## InGaAs2 (space group Cmmm)
PET-OMat-S+D3(BJ) (machine-learned potential) results
enthalpy of formation: -0.14 eV/atom

## Cd2Hg2ZnSe3S2 (space group Cm)
HSE06 hybrid DFT results
enthalpy of formation: -0.58 eV/atom